DFT results

* (110) chalcopyrite TlCuS₂ surface (I4̄2d, #122), top layer S, then TlCu: DFT (r2SCAN) shift of the outer S atoms toward the vacuum, relative to the slab midplane -0.04 Å
* (101) CaCo₂P₂ surface (I4/mmm, #139), top layer P, then Co: DFT (r2SCAN) shift of the outer P atoms toward the vacuum, relative to the slab midplane 0.00 Å
* (111̄) Na₂CaP₂S₆·8H₂O surface (C2/c, #15), top layer S, then NaPS: r²SCAN+rVV10 shift of the outer S atoms toward the vacuum, relative to the slab midplane 0.13 Å
* (001) CsCN₃O₆ surface (P2₁/c, #14), top layer O (out of NO), then N (out of NO), O, NO, O, CsC, O, N, 2 O, N, O, CsC, O, NO, O, NO, NO and O: DFT (r2SCAN) shift of the outer O atoms toward the vacuum, relative to the slab midplane -0.13 Å
* (010) SrAu₃In₃ surface (Pmmn, #59), top layer half a plane of SrAuIn, then In: DFT (r2SCAN) shift of the outer Sr atoms toward the vacuum, relative to the slab midplane -0.44 Å, shift of the outer Au atoms toward the vacuum, relative to the slab midplane -0.28 Å, shift of the outer In atoms toward the vacuum, relative to the slab midplane -0.22 Å
* Y2(SO4)3 (R-3c), (10-14) surface, ending in YO2 over O: DFT (r2SCAN) shift of the outer Y atoms toward the vacuum, relative to the slab midplane -0.54 Å
* (100) SrY₂O₄ surface (Pnma, #62), top layer half a plane of Sr, then O, O, Y₂O, O, O, Y₂O, O, O, 2 Sr and O: DFT (r2SCAN) shift of the outer Sr atoms toward the vacuum, relative to the slab midplane -0.24 Å
* BeGeAsP (I212121), (011) surface, ending in half a plane of As over Ge: DFT (r2SCAN) shift of the outer As atoms toward the vacuum, relative to the slab midplane -0.19 Å
* (112̄0) Nd(HCO₂)₃ surface (R3m, #160), top layer O, then H, C and O: DFT (r2SCAN) shift of the outer O atoms toward the vacuum, relative to the slab midplane -0.83 Å
* (101̄) Sc₂Se₃ surface (C2/m, #12), top layer Sc₂Se₃, then Sc₂Se₃: DFT (r2SCAN) shift of the outer Sc atoms toward the vacuum, relative to the slab midplane -0.16 Å
* (110) LaPd surface (Cmcm, #63), top layer Pd, then La: DFT (r2SCAN) shift of the outer Pd atoms toward the vacuum, relative to the slab midplane -0.36 Å
* (101̄0) TiCrAs surface (P6̄2m, #189), top layer Ti, then As: DFT (r2SCAN) shift of the outer Ti atoms toward the vacuum, relative to the slab midplane -0.22 Å
* (110) Ti₂Rh₆B surface (Fm3̄m, #225), top layer 2 Rh, then Ti₂Rh₂B: DFT (r2SCAN) shift of the outer Rh atoms toward the vacuum, relative to the slab midplane -0.19 Å
* (131) PbS surface (Cmcm, #63), top layer Pb, then S: r²SCAN+rVV10 shift of the outer Pb atoms toward the vacuum, relative to the slab midplane -0.14 Å
* (101̄1) InSiTe₃ surface (P3̄1m, #162), top layer Te, then In: r²SCAN+rVV10 shift of the outer Te atoms toward the vacuum, relative to the slab midplane -0.01 Å
* SbOF3 (P-1), (100) surface, ending in F over F and F: r²SCAN+rVV10 shift of the outer F atoms toward the vacuum, relative to the slab midplane 0.00 Å
* (0001) ω-Hf surface, top layer half a plane of Hf, then 2 Hf: DFT (r2SCAN) shift of the outer Hf atoms toward the vacuum, relative to the slab midplane -0.28 Å
* Sr2PtIrO6 (C2/m), (31-1) surface, ending in O over O, O and Sr: DFT (r2SCAN) shift of the outer O atoms toward the vacuum, relative to the slab midplane -0.10 Å
* (310) Mg₄VO₅ surface (I4/m, #87), top layer Mg₄VO₅, then Mg₄VO₅: r²SCAN+U shift of the outer O atoms toward the vacuum, relative to the slab midplane 0.01 Å, shift of the outer Mg atoms toward the vacuum, relative to the slab midplane -0.04 Å, shift of the outer V atoms toward the vacuum, relative to the slab midplane 0.02 Å
* CeCoGa (C2/m), (001) surface, ending in Ce over CoGa: DFT (r2SCAN) shift of the outer Ce atoms toward the vacuum, relative to the slab midplane -0.07 Å
* ScC (Pnma), (210) surface, ending in C over Sc: DFT (r2SCAN) shift of the outer C atoms toward the vacuum, relative to the slab midplane -0.47 Å
* (110) BaAl₂Te₄ surface (P4/nbm, #125), top layer half a plane of Ba, then Te: r²SCAN+rVV10 shift of the outer Ba atoms toward the vacuum, relative to the slab midplane -0.56 Å
* (0001) AlB2-type BaGa₂ surface, top layer half a plane of Ba, then 2 Ga: DFT (r2SCAN) shift of the outer Ba atoms toward the vacuum, relative to the slab midplane -0.44 Å
* (100) CsNH₂SO₃ surface (P2₁/c, #14), top layer O, then Cs: DFT (r2SCAN) shift of the outer O atoms toward the vacuum, relative to the slab midplane 0.09 Å